Calculated properties

isolated Mo adatom on Rh(111) under 3% biaxial tensile strain | DFT (PBEsol) | adatom–Rh bond length (shortest) at the lowest-barrier diffusion transition state: 2.21 angstrom | height above the topmost atom of the clean surface at the saddle point of the lowest-barrier hop: 1.49 angstrom | Bader charge in the transition state (TS) of the easiest hop: 0.70 e | magnitude of the adatom's Hirshfeld magnetic moment (spin only) at the easiest hop's transition state: 0.00 μB